When Y2NiZn3 (Pmm2, no. 25) is calculated with MACE-MPA-0 (machine-learned potential), the modulus of rigidity (Hill average) is 26.87 GPa, the polycrystalline Young's modulus (Hill) is 70.23 GPa, the Poisson's ratio ν_H in the Hill approximation is 0.307, the longitudinal sound speed in the polycrystalline material is 3.993 km/s, the polycrystalline shear wave velocity is 2.108 km/s and the Debye temperature from elastic wave velocities is 259.4 K.
We ran MACE-MPA-0 (machine-learned potential) on Ba2LaSbO6 (P4/mmm) and found that its modulus of rigidity (Hill average) is 50.76 GPa, its polycrystalline Young's modulus (Hill) is 130.5 GPa, its second-order elastic constant C11 is 191.5 GPa, its second-order elastic constant C12 is 56.87 GPa, its second-order elastic constant C13 is 51.57 GPa and its second-order elastic constant C33 is 209.1 GPa.
We ran PET-MAD-S 1.6 (machine-learned potential) on NiTe2 (Pa-3, no. 205) (with the lattice vectors of PdTe2) and found that its modulus of rigidity (Hill average) is 13.24 GPa, its polycrystalline Young's modulus (Hill) is 35.13 GPa, its second-order elastic constant C11 is 40.51 GPa, its second-order elastic constant C12 is 30.44 GPa, its second-order elastic constant C44 is 24.71 GPa and its Poisson's ratio ν_H in the Hill approximation is 0.327.
When NaCuSe (P63/mmc, no. 194) is calculated with PET-OMAD-S (machine-learned potential), the modulus of rigidity (Hill average) is 21.85 GPa, the polycrystalline Young's modulus (Hill) is 55.80 GPa, the second-order elastic constant C11 is 122.9 GPa, the second-order elastic constant C12 is 58.34 GPa, the second-order elastic constant C13 is 15.40 GPa and the second-order elastic constant C33 is 36.97 GPa.
When Pb3BeSSe3 (Cm, no. 8) is calculated with PBEsol, the modulus of rigidity (Hill average) is 12.08 GPa, the polycrystalline Young's modulus (Hill) is 31.46 GPa, the Poisson's ratio ν_H in the Hill approximation is 0.302, the longitudinal sound speed in the polycrystalline material is 2.459 km/s and the polycrystalline shear wave velocity is 1.309 km/s.
We ran SevenNet-l3i5 (machine-learned potential) on Sr3PbH2 (Cmcm, no. 63) (with the lattice vectors of Ca3PbH2) and found that its modulus of rigidity (Hill average) is 20.09 GPa, its polycrystalline Young's modulus (Hill) is 53.11 GPa, its Poisson's ratio ν_H in the Hill approximation is 0.322, its longitudinal sound speed in the polycrystalline material is 3.656 km/s, its polycrystalline shear wave velocity is 1.874 km/s and its Debye temperature from elastic wave velocities is 220.3 K.
We ran PET-OMAD-S (machine-learned potential) on AgCuHgZrS4 (I-4, no. 82) and found that its modulus of rigidity (Hill average) is 13.70 GPa, its polycrystalline Young's modulus (Hill) is 38.53 GPa, its second-order elastic constant C11 is 81.92 GPa, its second-order elastic constant C12 is 63.47 GPa, its second-order elastic constant C13 is 61.79 GPa and its second-order elastic constant C33 is 78.69 GPa.
When LiVPtZn (F-43m, no. 216) (with the lattice vectors of LiNbPtZn) is calculated with LDA, the modulus of rigidity (Hill average) is 58.57 GPa, the polycrystalline Young's modulus (Hill) is 149.4 GPa, the second-order elastic constant C11 is 148.5 GPa, the second-order elastic constant C12 is 92.18 GPa, the second-order elastic constant C44 is 95.21 GPa and the Poisson's ratio ν_H in the Hill approximation is 0.276.
We ran PET-OMAD-S (machine-learned potential) on Hf3Te (I-4) and found that its modulus of rigidity (Hill average) is 48.70 GPa, its polycrystalline Young's modulus (Hill) is 128.6 GPa, its second-order elastic constant C11 is 186.0 GPa, its second-order elastic constant C12 is 101.8 GPa, its second-order elastic constant C13 is 76.57 GPa and its second-order elastic constant C33 is 190.9 GPa.
We ran PET-OMat-S (machine-learned potential) on CsMg4Bi3 (P4/mmm) and found that its modulus of rigidity (Hill average) is 10.58 GPa, its polycrystalline Young's modulus (Hill) is 26.84 GPa, its second-order elastic constant C11 is 41.90 GPa, its second-order elastic constant C12 is 10.93 GPa, its second-order elastic constant C13 is 10.71 GPa and its second-order elastic constant C33 is 28.03 GPa.
When La3Li3Bi4 (I-43d, no. 220) is calculated with MACE-MPA-0 (machine-learned potential), the modulus of rigidity (Hill average) is 29.64 GPa, the polycrystalline Young's modulus (Hill) is 71.58 GPa, the second-order elastic constant C11 is 83.21 GPa, the second-order elastic constant C12 is 19.57 GPa, the second-order elastic constant C44 is 28.27 GPa and the Poisson's ratio ν_H in the Hill approximation is 0.207.
When Co2PtAl3 (P3m1, no. 156) is calculated with SevenNet-0 (machine-learned potential), the modulus of rigidity (Hill average) is 42.53 GPa, the polycrystalline Young's modulus (Hill) is 115.8 GPa, the second-order elastic constant C11 is 206.2 GPa, the second-order elastic constant C12 is 117.5 GPa, the second-order elastic constant C13 is 90.47 GPa and the second-order elastic constant C33 is 244.7 GPa.
When CaAgGa3 (I4mm, no. 107) is calculated with PET-OMat-S (machine-learned potential), the modulus of rigidity (Hill average) is 18.33 GPa, the polycrystalline Young's modulus (Hill) is 49.29 GPa, the second-order elastic constant C11 is 61.30 GPa, the second-order elastic constant C12 is 38.60 GPa, the second-order elastic constant C13 is 51.78 GPa and the second-order elastic constant C33 is 95.12 GPa.
We ran MACE-MPA-0 (machine-learned potential) on ScCu2O4 (I41/a, no. 88) (with the lattice vectors of GdCu2O4) and found that its modulus of rigidity (Hill average) is 29.20 GPa, its polycrystalline Young's modulus (Hill) is 79.14 GPa, its second-order elastic constant C11 is 157.7 GPa, its second-order elastic constant C12 is 68.13 GPa, its second-order elastic constant C13 is 52.48 GPa and its second-order elastic constant C33 is 159.3 GPa.
When ZrAgSn (P-62m, no. 189) is calculated with PET-MAD-S 1.6 (machine-learned potential), the modulus of rigidity (Hill average) is 34.69 GPa, the polycrystalline Young's modulus (Hill) is 93.13 GPa, the second-order elastic constant C11 is 149.7 GPa, the second-order elastic constant C12 is 89.88 GPa, the second-order elastic constant C13 is 72.95 GPa and the second-order elastic constant C33 is 123.6 GPa.
When PdSiSe (Pca21, no. 29) (with the lattice vectors of PdSiS) is calculated with PBEsol, the modulus of rigidity (Hill average) is 70.30 GPa, the polycrystalline Young's modulus (Hill) is 187.7 GPa, the Poisson's ratio ν_H in the Hill approximation is 0.335, the longitudinal sound speed in the polycrystalline material is 6.189 km/s and the polycrystalline shear wave velocity is 3.082 km/s.